Relaxed structures from a DFT study of a free-standing 3.02 nm thick (0001) film of MoP (P-6m2); 19 atomic layers, both faces Mo-terminated, with 5.5 H atoms/nm² adsorbed in an ordered layer on the top face

They can include metastable forms, forms that only their symmetry keeps from distorting, and reference structures, such as a clean host or a free molecule. Many lattices were held, and may come from another functional.

A film (1 H, 20 Mo and 18 P atoms), relaxed in PBEsol:
39
Lattice="4.8539 2.8024 0 -1.618 2.8024 0 0 0 43.6" pbc="T T F"
Mo -0.001 0.011 7.667
Mo 1.618 2.814 7.667
P 1.617 0.945 9.05
P 3.236 3.748 9.051
Mo -0.001 0.011 10.714
Mo 1.617 2.813 10.714
P 1.617 0.945 12.279
P 3.235 3.747 12.28
Mo -0.002 0.011 13.877
Mo 1.617 2.813 13.878
P 1.616 0.944 15.457
P 3.233 3.747 15.456
Mo -0.002 0.01 17.036
Mo 1.616 2.813 17.036
P 1.615 0.944 18.617
P 3.233 3.747 18.616
Mo -0.003 0.01 20.191
Mo 1.616 2.813 20.191
P 1.615 0.944 21.767
P 3.233 3.746 21.768
Mo -0.003 0.01 23.345
Mo 1.615 2.812 23.344
P 1.615 0.944 24.916
P 3.232 3.746 24.917
Mo -0.003 0.01 26.497
Mo 1.616 2.812 26.498
P 1.614 0.943 28.075
P 3.234 3.747 28.075
Mo -0.002 0.01 29.654
Mo 1.615 2.812 29.654
P 3.227 3.743 31.243
P 1.622 0.948 31.25
Mo 0.008 0.016 32.806
Mo 1.606 2.807 32.828
P 3.262 3.763 34.406
P 1.587 0.927 34.504
Mo 4.741 2.749 35.867
Mo 1.743 2.886 35.894
H 3.189 1.853 36.804

A film (1 H, 20 Mo and 18 P atoms), relaxed in r2SCAN:
39
Lattice="4.8539 2.8024 0 -1.618 2.8024 0 0 0 43.6" pbc="T T F"
Mo -0.002 0.01 7.552
Mo 1.616 2.813 7.553
P 1.616 0.944 8.945
P 3.234 3.747 8.945
Mo -0.002 0.011 10.63
Mo 1.616 2.813 10.63
P 1.616 0.945 12.206
P 3.234 3.747 12.206
Mo -0.002 0.011 13.817
Mo 1.616 2.813 13.817
P 1.616 0.945 15.411
P 3.234 3.747 15.411
Mo -0.002 0.01 17.001
Mo 1.616 2.813 17.001
P 1.616 0.945 18.595
P 3.234 3.747 18.594
Mo -0.003 0.01 20.179
Mo 1.616 2.813 20.179
P 1.616 0.944 21.768
P 3.234 3.747 21.769
Mo -0.002 0.01 23.357
Mo 1.616 2.813 23.357
P 1.616 0.944 24.941
P 3.233 3.747 24.941
Mo -0.003 0.01 26.536
Mo 1.615 2.812 26.535
P 1.615 0.944 28.121
P 3.232 3.746 28.12
Mo -0.004 0.009 29.717
Mo 1.614 2.811 29.716
P 1.613 0.943 31.316
P 3.231 3.745 31.314
Mo 1.618 2.814 32.908
Mo 4.842 2.807 32.91
P 1.601 0.936 34.526
P 3.243 3.752 34.574
Mo -0.001 0.011 36.009
Mo 1.61 2.809 36.016
H 3.233 1.878 36.766

A film (1 H, 20 Mo and 18 P atoms), relaxed in PBEsol:
39
Lattice="4.8539 2.8024 0 -1.618 2.8024 0 0 0 43.6" pbc="T T F"
Mo -0.002 0.011 7.696
Mo 1.619 2.815 7.696
P 1.617 0.945 9.078
P 3.235 3.748 9.08
Mo -0.001 0.011 10.743
Mo 1.617 2.813 10.744
P 1.616 0.945 12.309
P 3.234 3.747 12.308
Mo -0.003 0.01 13.908
Mo 1.616 2.813 13.908
P 1.613 0.943 15.488
P 3.232 3.746 15.487
Mo 1.612 2.811 17.069
Mo 4.847 2.81 17.068
P 1.608 0.94 18.65
P 3.227 3.743 18.65
Mo 1.606 2.807 20.225
Mo 4.842 2.808 20.226
P 1.604 0.938 21.803
P 3.222 3.74 21.803
Mo 1.601 2.805 23.381
Mo 4.837 2.804 23.381
P 1.599 0.935 24.954
P 3.216 3.737 24.954
Mo 1.597 2.802 26.536
Mo 4.834 2.803 26.537
P 1.597 0.934 28.115
P 3.212 3.735 28.113
Mo 1.594 2.8 29.694
Mo 4.832 2.802 29.696
P 1.588 0.928 31.291
P 3.218 3.738 31.287
Mo 1.613 2.811 32.853
Mo 4.807 2.787 32.869
P 1.597 0.934 34.421
P 3.201 3.728 34.585
Mo 0.071 0.053 35.932
Mo 1.505 2.749 35.933
H 1.604 0.938 36.899

A film (1 H, 20 Mo and 18 P atoms), relaxed in r2SCAN:
39
Lattice="4.8539 2.8024 0 -1.618 2.8024 0 0 0 43.6" pbc="T T F"
Mo 1.612 2.81 7.577
Mo 4.847 2.81 7.577
P 1.611 0.942 8.969
P 3.229 3.745 8.969
Mo 1.611 2.81 10.656
Mo 4.847 2.81 10.656
P 1.61 0.942 12.232
P 3.228 3.744 12.232
Mo 1.609 2.809 13.844
Mo 4.846 2.809 13.844
P 1.609 0.941 15.439
P 3.227 3.743 15.438
Mo 1.608 2.808 17.03
Mo 4.844 2.808 17.03
P 1.606 0.939 18.625
P 3.225 3.742 18.624
Mo 1.606 2.807 20.212
Mo 4.841 2.807 20.212
P 1.605 0.938 21.803
P 3.222 3.741 21.803
Mo 1.603 2.806 23.393
Mo 4.839 2.806 23.393
P 1.603 0.937 24.978
P 3.22 3.739 24.978
Mo 1.601 2.804 26.573
Mo 4.838 2.805 26.574
P 1.602 0.936 28.16
P 3.218 3.738 28.158
Mo 1.6 2.804 29.755
Mo 4.836 2.804 29.755
P 1.595 0.933 31.357
P 3.22 3.739 31.354
Mo 1.613 2.811 32.944
Mo 4.818 2.794 32.949
P 1.592 0.931 34.54
P 3.22 3.739 34.654
Mo 0.027 0.027 36.049
Mo 1.558 2.78 36.049
H 1.603 0.937 36.984
